r2SCAN predicts that La2Si2O7 (space group P1) has a ratio of bulk to shear moduli (K/G) of 2.31, a longitudinal wave speed cL of 6.31 km/s, a vt of 3.31 km/s, a mean sound velocity vm of 3.70 km/s, a θ_Debye of 464 K and a minimum phonon thermal conductivity of 1.3 W/(m·K).
r2SCAN predicts that tetragonal SrYGa2 (space group P4/mmm) (remark: metallic, and in good metals electrons carry most of the heat) has a ratio of bulk to shear moduli (K/G) of 1.78, a longitudinal wave speed cL of 4.02 km/s, a vt of 2.28 km/s, a mean sound velocity vm of 2.54 km/s, a θ_Debye of 256 K and a minimum phonon thermal conductivity of 0.55 W/(m·K).
r²SCAN+rVV10 gives Sr3Bi2 (space group R-3) (remark: metallic, and in good metals electrons carry most of the heat) a ratio of bulk to shear moduli (K/G) of 1.65, a longitudinal wave speed cL of 3.09 km/s, a vt of 1.79 km/s, a mean sound velocity vm of 1.98 km/s, a θ_Debye of 173 K and a minimum phonon thermal conductivity of 0.32 W/(m·K).
r2SCAN gives orthorhombic CuAg2Al6 (space group Immm) (remark: metallic, and in good metals electrons carry most of the heat) a ratio of bulk to shear moduli (K/G) of 2.33, a longitudinal wave speed cL of 5.73 km/s, a vt of 2.99 km/s, a mean sound velocity vm of 3.35 km/s, a θ_Debye of 384 K and a minimum phonon thermal conductivity of 0.97 W/(m·K).
r2SCAN predicts that tetragonal Y2MnRh3Ge4 (space group P-4m2) (remark: metallic, and in good metals electrons carry most of the heat) has a ratio of bulk to shear moduli (K/G) of 3.32, a longitudinal wave speed cL of 4.87 km/s, a vt of 2.26 km/s, a mean sound velocity vm of 2.54 km/s, a θ_Debye of 290 K and a minimum phonon thermal conductivity of 0.77 W/(m·K).
r²SCAN+rVV10 predicts that tetragonal YCoB (space group P4/nmm) (remark: metallic, and in good metals electrons carry most of the heat) has a ratio of bulk to shear moduli (K/G) of 1.38, a longitudinal wave speed cL of 5.84 km/s, a vt of 3.55 km/s, a mean sound velocity vm of 3.92 km/s, a θ_Debye of 467 K and a minimum phonon thermal conductivity of 1.2 W/(m·K).
r2SCAN predicts that Ca2YZn4Si4 (space group Immm) (remark: metallic, and in good metals electrons carry most of the heat) has a ratio of bulk to shear moduli (K/G) of 1.36, a longitudinal wave speed cL of 5.97 km/s, a vt of 3.64 km/s, a mean sound velocity vm of 4.02 km/s, a θ_Debye of 448 K and a minimum phonon thermal conductivity of 1.0 W/(m·K).
r2SCAN gives ZnB3O4(OH)3 (space group P21/c) a ratio of bulk to shear moduli (K/G) of 1.87, a longitudinal wave speed cL of 6.19 km/s, a vt of 3.46 km/s, a mean sound velocity vm of 3.85 km/s, a θ_Debye of 556 K and a minimum phonon thermal conductivity of 1.7 W/(m·K).
r2SCAN predicts that Sr2CuO2F2 (space group I4/mmm) has a ratio of bulk to shear moduli (K/G) of 1.96, a longitudinal wave speed cL of 5.80 km/s, a vt of 3.20 km/s, a mean sound velocity vm of 3.56 km/s, a θ_Debye of 436 K and a minimum phonon thermal conductivity of 1.1 W/(m·K).
r²SCAN+rVV10 gives orthorhombic Sr3SnS4 (space group Pmm2) a ratio of bulk to shear moduli (K/G) of 1.73, a longitudinal wave speed cL of 4.81 km/s, a vt of 2.75 km/s, a mean sound velocity vm of 3.05 km/s, a θ_Debye of 304 K and a minimum phonon thermal conductivity of 0.64 W/(m·K).
r²SCAN+rVV10 gives monoclinic Cu5(NH3)4(CN)6 (space group P2_1/c) a ratio of bulk to shear moduli (K/G) of 4.26, a longitudinal wave speed cL of 4.03 km/s, a vt of 1.70 km/s, a mean sound velocity vm of 1.93 km/s, a θ_Debye of 263 K and a minimum phonon thermal conductivity of 0.87 W/(m·K).
r2SCAN predicts that trigonal CaRh2O6 (space group P-31m) has a ratio of bulk to shear moduli (K/G) of 2.31, a longitudinal wave speed cL of 5.86 km/s, a vt of 3.07 km/s, a mean sound velocity vm of 3.43 km/s, a θ_Debye of 439 K and a minimum phonon thermal conductivity of 1.2 W/(m·K).